Simulation summary

We ran r2SCAN+rVV10 on potassium beryllium tin telluride (K2BeSnTe4) in No. 121 and found that its net spin moment is 0.0 μB/atom.
We ran DFT-r2SCAN on Lu3Ni2B2C3 in I4/mmm and found that its theoretical density is 9.61 g cm⁻³, its E_hull (compound itself excluded from the hull) is 51 meV/atom, its energy of cohesion is 6.33 eV atom⁻¹ and its density of states at the Fermi level is 0.22 per eV per atom.
When RhOCl in No. 59 is calculated with optB86b-vdW, the V/N is 16 Å³ per atom.
When NaHF2 (sodium hydrogen fluoride) in No. 194 is calculated with rev-vdW-DF2, the theoretical density is 1.80 g cm⁻³ and the E_hull (compound itself excluded from the hull) is 261 meV/atom. Experimentally, NaHF2 (R-3m) has a density of 2.14 g/cm³.
We ran r2SCAN+rVV10 on nickel technetium oxide (NiTcO3) in No. 161 and found that its V/N is 10 Å³ per atom.
When intermetallic Fe3Zn in No. 225 is calculated with DFT-r2SCAN, the theoretical density is 7.96 g cm⁻³, the E_hull (compound itself excluded from the hull) is 55 meV/atom, the energy of cohesion is 3.82 eV atom⁻¹ and the density of states at the Fermi level is 0.37 per eV per atom.
When intermetallic CsNiPb4 in No. 140 is calculated with DFT-r2SCAN, the computed band gap Eg is 0.0 eV.
When Co2(PO4)F in I41/amd is calculated with r2SCAN+rVV10, the computed Eg^dir is 1.27 eV.
We ran DFT-r2SCAN on MnNiSn in F-43m and found that its V/N is 17 Å³ per atom.
When Pa2NiPTe in No. 194 is calculated with DFT-r2SCAN (remark: the magnetic order is undecided), the net spin moment is 0.2 μB/atom.
We ran DFT-r2SCAN on Rb2HgF4 in P4/mmm and found that its theoretical density is 5.82 g cm⁻³ and its energy of cohesion is 3.13 eV atom⁻¹.
We ran DFT-r2SCAN on YGe2 in I41/amd and found that its V/N is 22 Å³ per atom.
We ran PET-MAD, anharmonic (SCPH), static frequency at 300 K (on a structure that the potential relaxed and DFT didn't) on lithium copper molybdenum oxide (Li3CuMo2O8) in No. 166 (temperature: 300) and found that its static ω(Γ) of the lowest optical branch at room temperature (SCPH, MLIP) is 100 1/cm.
We ran r2SCAN+rVV10 on Ba3As2O in P4mm and found that its theoretical density is 5.34 g cm⁻³, its energy of cohesion is 4.32 eV atom⁻¹ and its density of states at the Fermi level is 0.20 per eV per atom.
When TeO3 in R-3c is calculated with r2SCAN+rVV10, the theoretical density is 6.42 g cm⁻³, the E_hull (compound itself excluded from the hull) is -74 meV/atom and the energy of cohesion is 3.78 eV atom⁻¹. As measured, it has a density of 5.07 g/cm³.
When barium cerium tungsten oxide (Ba2CeWO6) in No. 225 is calculated with DFT-HSE06, the computed Eg^dir is 0.77 eV.
We ran PBEsol+U+V on inverse spinel copper(II) ferrite in No. 74 (element: Fe) and found that its mean linear-response U is 6.24 eV, its average metal–ligand intersite Hubbard V from linear response is 1.16 eV and its d-state share of the valence band edge calculated with PBEsol+U+V is 15 %.
When Na2BeGeO4 in No. 82 is calculated with r2SCANh, the computed band gap Eg is 5.7 eV.
When CuAu3S2 in C2/c is calculated with DD-r2SCANH with spin-orbit coupling, the computed band gap Eg is 2.6 eV.
When Y4Cu3AuO12 in Pm is calculated with DFT-r2SCAN, the theoretical density is 6.27 g cm⁻³, the E_hull (compound itself excluded from the hull) is 18 meV/atom and the energy of cohesion is 5.53 eV atom⁻¹.
When MgPH2Br in No. 24 is calculated with G₀W₀@r2SCAN, the offset of the lowest direct bandgap above the fundamental bandgap in one-shot GW before excitonic corrections is 0.03 eV.
We ran PBE+U on NiSeO4 in Cmcm and found that its formation energy per atom is -1.1 eV atom⁻¹.
When LaY2C4S in No. 71 is calculated with DFT-r2SCAN, the net spin moment is 0.0 μB/atom.
We ran r2SCAN+rVV10 on Ba2ScO3I in No. 129 and found that its formation energy per atom is -3.2 eV atom⁻¹.